Within HSE06, ordered Mg0.125Cd0.875O in #225 is found to have an E_f of -1.22 eV per atom. Bi2Sr5Sb2 in #64 was studied in r2SCAN, where its E_f equals -1.16 eV per atom. Within r2SCAN, Sc4Ag3Ga in Im-3m is found to have an E_f of -0.38 eV per atom. Ba2GeO4 in #62 was studied in r2SCAN0, where its E_f equals -2.74 eV per atom. ordered In0.2Al0.8As in #44 was studied in r2SCAN+rVV10, where its E_f equals -0.55 eV per atom. Within HSE06, Sr2GeO4 in #33 is found to have an E_f of -2.58 eV per atom. SnCdSbP in #24 was studied in r2SCAN+rVV10, where its E_f equals -0.06 eV per atom. Within r2SCAN, TcSc in #51 is found to have an E_f of -0.03 eV per atom. Within r2SCAN+U, BaCaCu2O4 in P4/mmm is found to have an E_f of -1.95 eV per atom. Sr3Fe3TaSi2O14 in P321 was studied in r2SCAN+U, where its E_f equals -2.83 eV per atom. Within r2SCAN, RbPO2F2 in #62 is found to have an E_f of -2.71 eV per atom. α-CuI2O6 was studied in r2SCAN+U, where its E_f equals -0.49 eV per atom. Experimentally, CuI2O6 (monoclinic) has a formation enthalpy of -411 kJ/mol, or -0.473 eV/atom. Within r2SCAN, InCu3O6 in #65 is found to have an E_f of -0.89 eV per atom. Within r2SCAN, Nb3NaO8 in #72 is found to have an E_f of -2.83 eV per atom. Within r2SCAN, ZnAg3Sm4 in #123 is found to have an E_f of -0.32 eV per atom. Ga4ZnMn5 in #2 was studied in r2SCAN, where its E_f equals -0.20 eV per atom. Cd5Au4Cs2 in #69 was studied in r2SCAN, where its E_f equals -0.23 eV per atom. Within r2SCAN+rVV10, Sr2AuIn3 in Cm is found to have an E_f of -0.66 eV per atom. Within r2SCAN, Zn2SiTe4 in #82 is found to have an E_f of -0.35 eV per atom. InBa2O in #63 was studied in r2SCAN+rVV10, where its E_f equals -1.62 eV per atom. AlNb3C2 in #194 was studied in rev-vdW-DF2, where its E_f equals -0.62 eV per atom. TiCu4S4 in #121 was studied in r2SCAN, where its E_f equals -0.73 eV per atom. Within r2SCAN, anti-K2NiF4-type Ca4As2O is found to have an E_f of -1.95 eV per atom. Within HSE06, Nd2O2Te in #139 is found to have an E_f of -3.06 eV per atom. Cs6PbF8 in R-3 was studied in PBE0, where its E_f equals -2.63 eV per atom. Within r2SCAN, SnSiTe3 in P-31m is found to have an E_f of -0.19 eV per atom. Within r2SCANh, chalcopyrite SnBeAs2 is found to have an E_f of -0.27 eV per atom. Within r2SCAN, PrSi in Pnma is found to have an E_f of -0.81 eV per atom. Within r2SCAN, TaNaN2 in #227 is found to have an E_f of -1.05 eV per atom. Ru3Mn in #194 was studied in r2SCAN, where its E_f equals -0.03 eV per atom. Within HSE06, CuSiON in Cmce is found to have an E_f of -1.38 eV per atom. AgYSrS3 in #12 was studied in r2SCAN+rVV10, where its E_f equals -1.89 eV per atom.